Simulation summary

Q: What does r2SCAN meta-GGA give for O7Sn2Ta2 (No. 12) (+1% biaxial strain in the (001) plane)?
A: The direction-averaged hole mass mh (harmonic mean) is 0.910 m_0, the strain energy per atom is 1.143 meV per atom and the avg. in-plane stress (+ = tension) is 1.463 GPa.

Q: What does DFT (PBEsol) give for CuScTe2 (No. 122)?
A: The formation enthalpy is -0.56 eV/atom.

Task: estimate the r2SCAN+rVV10 result for C4H6N4O3Se2 (No. 2) (at 2 GPa).
Answer: calculated smallest direct gap 3.138 eV

Q: What does rMS-RPBEl give for Pb4S7Zn3 (No. 160) (remark: doubtful: it includes the strain energy of another functional's geometry)?
A: The formation enthalpy is -0.31 eV/atom.

Q: What does r2SCAN+rVV10 give for MgGeTe2 (P4/mmm)?
A: The mean atomic volume is 26.2 Å3/atom.

Task: estimate the mBEEF result for F6K2Zr (No. 189) (on the lattice of K2UF6).
Answer: calculated smallest direct gap 7.101 eV

Task: estimate the HSE06+BSE result for C10H10Cl2CdN6O2 (No. 2) (at 2 GPa).
Answer: lowest direct exciton binding energy 1.837 eV

Task: estimate the SevenNet-l3i5 (machine-learned potential) result for Mo2Fe3Ni4 (C2/m).
Answer: Voigt–Reuss–Hill shear modulus 59.32 GPa, aggregate Young's modulus Y (VRH) 160.4 GPa, Poisson's ratio (Hill) 0.352, longitudinal acoustic velocity (polycrystalline average) 5.330 km/s, transverse elastic wave velocity in the polycrystal 2.548 km/s and Debye temperature derived from elastic moduli 372.6 K

Q: What does SevenNet-l3i5+D3(BJ) (machine-learned potential) give for S2Sn (No. 166) (at 4 GPa)?
A: The mean atomic volume is 20.8 Å3/atom.

Q: What does r2SCAN meta-GGA give for AgCu4Nb (No. 216)?
A: The formation enthalpy is 0.10 eV/atom.

Q: What does SCAN give for NbNi5 (No. 216) (at 1.5 GPa)?
A: The calculated E_gap is 0.00 eV.

Task: estimate the r2SCAN meta-GGA result for Cr2S3 (No. 167).
Answer: net magnetization 0.00 μB/atom